Formula & Space group & System & Theory & Remark & Result \\
\hline
2H-NbS$_2$ & - & rhenium substituting for niobium ($\mathrm{Re_{Nb}}$), doped with 12.5% rhenium & r2SCAN+D3(BJ) & doubtful: the cells may differ in a second way, such as a distortion that only some of them made, so their differences needn't come from the stated change & near-Fermi-level density of states (DOS, window half-width ≈ 0.4 eV) 0.478 states/eV per atom \\
Sn$_2$Ge$_3$SiN$_8$ & R3m & neutral hydrogen in an interstitial position ($\mathrm{H_{i}}$), simulation box of 28 atoms & SCAN+rVV10 & - & calculated largest gap near E$_F$ 1.773 eV; calculated HOMO-LUMO energy gap ΔE$_{HL}$ 0.000 eV \\
CuCN2 & Cmcm & (100) surface, 4.5 Å film & PBEsol+DMFT & - & calculated band gap 0.00 eV \\
Pd$_9$Ag$_2$Sn & P4/mmm & indium substituting for tin ($\mathrm{In_{Sn}}$), on 1 of 4 sublattice sites & r2SCAN & - & lattice constant a 4.012 angstrom; lattice parameter c 11.64 angstrom; average distance from the dopant site to its 12 nearest neighbors 2.810 angstrom; change in cell volume per atom -0.045 % \\
ZrSn$_3$Se$_8$ & P2/m & - & HSE06+D3 & - & calculated lowest direct bandgap 0.923 eV \\
Zr$_5$Ru$_4$Ni & P4/mmm & (110) surface, d$_{slab}$ = 9.1 Å & HISS & - & vacuum work function 4.24 eV \\
InAl3As3Sb & Cm & (010) surface, 6.3 Å film & r2SCAN+D3(BJ) & - & calculated band gap 0.61 eV \\
BaCrO$_4$ & I4$_1$/amd & (110) surface, d$_{slab}$ = 8.3 Å & HSE06 & - & average distance from each atom to its closest neighbor 1.811 angstrom; distance between the top and bottom atomic planes of the slab 7.413 angstrom; shortest interatomic distance 1.615 angstrom \\
TaRh$_2$Zn & I4/mmm & (100) surface, d$_{slab}$ = 8.1 Å & r2SCAN & - & vacuum work function 4.63 eV \\
Hf$_5$TiN$_5$ & C2/m & (100) surface, d$_{slab}$ = 4.7 Å & optB88-vdW & - & near-Fermi-level density of states (DOS, window half-width ≈ 0.2 eV) 0.664 states/eV per atom \\
Nb$_4$AuZnC$_2$ & P$\bar{6}$m2 & neutral niobium-site vacancy ($\mathrm{V_{Nb}}$) (site 2 of 2), simulation box of 32 atoms & r2SCAN & - & near-Fermi-level density of states (DOS, window half-width ≈ 0.4 eV) 0.507 states/eV per atom \\
Y$_2$CBr$_2$ & R$\bar{3}$m & 2D slab, thickness of 3 layers & r2SCAN+D3(BJ)-ATM & - & conduction band minimum below the vacuum level 4.69 eV \\
SrIr$_2$Ge$_2$ & I4/mmm & platinum substituting for iridium ($\mathrm{Pt_{Ir}}$), on 1 of 10 sublattice sites & optB88-vdW & - & near-Fermi-level density of states (DOS, window half-width ≈ 0.4 eV) 0.298 states/eV per atom \\
1T-PtTe$_2$ & - & lead substituting for platinum ($\mathrm{Pb_{Pt}}$), on 1 of 9 sublattice sites & PBEsol & doubtful: it relaxed to a cell whose proportions differ from the given one's by over 8% & energy of substitution 1.77 eV \\
Ir$_2$AuSi$_2$ & I4/mmm & - & PET-OMAD-S (machine-learned potential) & - & c$_{44}$ 98.53 GPa; Poisson's ratio ν$_H$ in the Hill approximation 0.331; longitudinal sound speed in the polycrystalline material 4.668 km/s; transverse wave speed c$_T$ in a polycrystalline solid 2.347 km/s; Debye temperature Θ$_D$ from the average sound velocity 317.6 K \\
SrZnF$_4$ & C2/c & lutetium substituting for strontium ($\mathrm{Lu_{Sr}}$), on 1 of 4 sublattice sites & LDA & - & calculated largest gap near E$_F$ 4.067 eV; calculated HOMO-LUMO energy gap ΔE$_{HL}$ 0.000 eV \\